Computed values

PET-OMAD-S (machine-learned potential) gives PbSiGeC (R3m) a shear modulus (Hill average) of 39.64 GPa, a Young's modulus (Hill average) of 101.8 GPa, an elastic constant C11 of 142.6 GPa, an elastic constant C12 of 46.77 GPa, an elastic constant C13 of 41.03 GPa and an elastic constant C33 of 163.2 GPa.
rigid-ion Morse (force field) gives Sc2SnO5 (Cmcm) a shear modulus (Hill average) of 70.67 GPa, a Young's modulus (Hill average) of 185.9 GPa, a Poisson's ratio (Hill average) of 0.316, a longitudinal speed of sound in a polycrystal of 7.651 km/s, a transverse speed of sound in a polycrystal of 3.972 km/s and an elastic Debye temperature of 557.6 K.
DFT-PBEsol predicts that ZnWO4 (F-43m) has a shear modulus (Hill average) of 10.82 GPa, a Young's modulus (Hill average) of 30.81 GPa, an elastic constant C11 of 75.33 GPa, an elastic constant C12 of 63.08 GPa and an elastic constant C44 of 15.84 GPa.
MACE-MPA-0 (machine-learned potential) gives HfTi3Si8 (Imm2) a shear modulus (Hill average) of 104.0 GPa and a Young's modulus (Hill average) of 253.9 GPa.